First-principles data

CuGa₅Te₈ [P-42m] by r2SCAN+rVV10 => shear modulus 22.9 GPa, Young's modulus 57.5 GPa, Poisson ratio 0.25, density 5.72 g/cm³, hydrostatic bulk modulus 39.0 GPa, universal anisotropy index 0.75
MnPt₅Sb [P4/mmm] by DFT-r2SCAN => shear modulus 72.6 GPa, Young's modulus 194 GPa, Poisson ratio 0.34, density 16.2 g/cm³, hydrostatic bulk modulus 196 GPa, universal anisotropy index 0.36
Y2Rh2Zn [Immm] by DFT-r2SCAN => shear modulus 35.5 GPa, Young's modulus 96.4 GPa, Poisson ratio 0.36, density 7.54 g/cm³, hydrostatic bulk modulus 112 GPa, universal anisotropy index 0.83
Sc4ON3 [Pm-3m] by DFT-r2SCAN => shear modulus 164 GPa, Young's modulus 391 GPa, Poisson ratio 0.19, density 4.40 g/cm³, hydrostatic bulk modulus 211 GPa, universal anisotropy index 0.00
Au2InAsSe4 [P1] by r2SCAN+rVV10 => shear modulus 11.1 GPa, Young's modulus 28.9 GPa, Poisson ratio 0.30, density 7.37 g/cm³, hydrostatic bulk modulus 17.8 GPa, universal anisotropy index 8.3
LaNiAuSn₂ [P4/nmm] by DFT-r2SCAN => shear modulus 35.8 GPa, Young's modulus 95.5 GPa, Poisson ratio 0.34, density 9.55 g/cm³, hydrostatic bulk modulus 96.9 GPa, universal anisotropy index 0.27
HgBiSb [P2₁/m] by r2SCAN+rVV10 => shear modulus 7.3 GPa, Young's modulus 19.2 GPa, Poisson ratio 0.31, density 8.71 g/cm³, hydrostatic bulk modulus 14.9 GPa, universal anisotropy index 3.5
Sr₂SnMoO₆ [P2₁/c] by DFT-r2SCAN => shear modulus 73.4 GPa, Young's modulus 192 GPa, Poisson ratio 0.31, density 6.17 g/cm³, hydrostatic bulk modulus 169 GPa, universal anisotropy index 0.14
Ti₁₀PtSb₅ [I422] by DFT-r2SCAN => shear modulus 67.7 GPa, Young's modulus 174 GPa, Poisson ratio 0.28, density 7.33 g/cm³, hydrostatic bulk modulus 134 GPa, universal anisotropy index 0.32
Hf₂MnPt [P4/mmm] by DFT-r2SCAN => shear modulus 72.9 GPa, Young's modulus 194 GPa, Poisson ratio 0.33, density 15 g/cm³, hydrostatic bulk modulus 187 GPa, universal anisotropy index 0.08
BiZr₂Se₆ [C2/m] by r2SCAN+rVV10 => shear modulus 12.9 GPa, Young's modulus 34.5 GPa, Poisson ratio 0.34, density 5.94 g/cm³, hydrostatic bulk modulus 31.9 GPa, universal anisotropy index 8.9
Ag₃NbTe₄ [P-43m] by r2SCAN+rVV10 => shear modulus 11.2 GPa, Young's modulus 29.0 GPa, Poisson ratio 0.29, density 6.05 g/cm³, hydrostatic bulk modulus 23.4 GPa, universal anisotropy index 0.48